Computed values

| Crystal | Symmetry | System | Method | Result |
|---|---|---|---|---|
| Lu2Sn | P63/mmc | - | PBEsol | in-plane ρ_0 × λ (⊥ c) 17.65 10⁻¹⁶ Ω m²; (ρλ)_c 6.496 10⁻¹⁶ Ω m²; Poisson's ratio (Voigt–Reuss–Hill average) 0.314; polycrystalline longitudinal elastic wave velocity v_l 3.173 km/s; v_t (polycrystal) 1.653 km/s; elastic-constant Debye temperature T_D 189.3 K |
| AgBiF4 | I4_1/amd | +0.8% biaxial strain in the (001) plane | HSE06 | calculated bandgap 5.0 eV |